Calculated properties

According to DFT-PBEsol, Zn substituting for Li in LiSbF6 (space group R-3) (1 in 4) has a substitution energy of 3.26 eV.
At the DFT-r2SCAN level, a neutral Ge vacancy in Sc4GeS2 (space group P21/m) (28-atom cell) shows an average outward displacement of the defect's nearest neighbors of -0.087 angstrom and a maximum host-atom displacement of 0.315 angstrom.
At the DFT-PBEsol level, the (100) surface of Rb2K2OBr2 (space group I4/mmm) (10.3 Å film) shows a surface energy per unit area of 0.20 J/m2.
At the r2SCAN+SOC level, the (11-20) face of TaMoN (space group #160) (4.4-Å-thick slab) shows a D(E) averaged from about 0.2 eV below to about 0.2 eV above EF of 0.450 states/eV per atom.
At the TM level, CmCdO2 (space group #123) (remark: doubtful: the cell and its end members may not have kept one structure) shows an enthalpy of mixing ΔH_mix from the Fm-3m end members CmO and CdO of -1.930 meV/atom.
According to r2SCAN+SOC, Ba2As (space group #225) has a D(E) averaged from about 0.2 eV below to about 0.2 eV above EF of 0.614 states/eV per atom and an average vF of 4.102 10⁵ m/s.
At the SOGGA level, a slab cut parallel to the (100) plane of CeCoGe3 (thickness ~11 Å, Y replacing the outermost Ce atoms) shows a maximum local spin moment of 0.264 μ_B.
According to PET-OMat-S (machine-learned potential), LaRuNAs (space group #129) (remark: without LO-TO splitting) has a maximum zone-center phonon frequency (no LO-TO splitting) of 603 cm^-1.
At the r2SCAN+SOC level, neutral interstitial gold (Au_i) in La3Au3Zn8 (space group #2) (relative to the pure elements, supercell of 28 atoms) (remark: doubtful: it includes the strain energy of another functional's geometry) shows a defect formation energy of 0.79 eV.
At the MACE-MPA-0 (machine-learned potential) level, Ti2VMoC4 (space group #160) shows a bulk modulus K of 304 GPa.
According to DFT-PBEsol, a neutral zirconium vacancy defect (VZr) in Zr4InGe (space group #124) (relative to the pure elements, supercell of 24 atoms) has a defect formation energy of 3.26 eV.
At the DFT-HSE06 level, a slab cut parallel to the (10-10) plane of CsBr (thickness ~13 Å, K replacing the outermost Cs atoms) shows an E_vac − E_CBM of 1.10 eV.
At the DFT-HSE06 level, ZnGa2Po2Te2 (space group C2) (remark: doubtful: it includes the strain energy of another functional's geometry) shows an energy of mixing ΔE_mix (reference states: ZnGa2Po4 and ZnGa2Te4, both in space group Fmm2) of 0.019 meV/atom.
According to DFT-r2SCAN, arsenic at the tin position (AsSn) in Nb6IrSn (space group #200) (on 1 of 4 sublattice sites) has a D(E) averaged from about 0.4 eV below to about 0.4 eV above EF of 0.980 states/eV per atom.
According to OFR2, a neutral indium vacancy defect (VIn) in Y3IrPdAgIn3 (space group #143) (periodic cell with 27 atoms) has a D(E) averaged from about 0.4 eV below to about 0.4 eV above EF of 0.567 states/eV per atom.
According to DFT-PBEsol, a neutral iron vacancy defect (VFe) (site 2 of 3) in Fe5Pt6Ni (space group #65) (periodic cell with 36 atoms) has a D(E) averaged from about 0.4 eV below to about 0.4 eV above EF of 0.907 states/eV per atom, a spin polarization ratio near the Fermi energy of -35.20 %, a net magnetic moment of the simulation cell (spin only) of 50.1 μ_B and a maximum local spin moment of 3.085 μ_B.
According to DFT-r2SCAN, Br substituting for Ru in FeSi-type RuSi (space group P213) (1 in 16) has a substitution energy of 6.19 eV.
At the DFT-PBEsol level, the (10-11) surface of Ti2Ta (space group P6/mmm) (4.5 Å film) (remark: doubtful: the cells may differ in a second way, such as a distortion that only some of them made, so their differences needn't come from the stated change) shows a surface energy per unit area of 2.11 J/m2.
According to PET-MAD-S 1.6 (machine-learned potential), CaTi2Ir3 (space group #123) has an E_form of -0.86 eV per atom.
According to WC, GaAl3N2As2 (space group #6) has a D(E) averaged from about 0.4 eV below to about 0.4 eV above EF of 0.051 states/eV per atom.
According to r2SCAN+D3(BJ)+SOC, a neutral yttrium vacancy defect (VY) in YPt5As (space group #123) (relative to the pure elements, supercell of 28 atoms) (remark: doubtful: it includes the strain energy of another functional's geometry) has a defect formation energy of 5.93 eV.
At the DFT (LDA) level, tin at the antimony position (SnSb) in a sheet of AgSbGa2S5 (on 1 of 4 sublattice sites) (remark: doubtful) shows an electron work function of 4.55 eV.
According to DFT-r2SCAN, In2MnZr2S6 (space group C2/m) (remark: not the ground state) has an a-axis length of 6.409 angstrom, a b-axis length of 11.14 angstrom and a unit-cell parameter c of 7.728 angstrom.
At the DFT-HSE06 level, the (11-20) face of ScHf2N3 (space group #164) (9.5-Å-thick slab) (remark: doubtful: it includes the strain energy of another functional's geometry) shows a surface energy per unit area of 3.00 J/m2.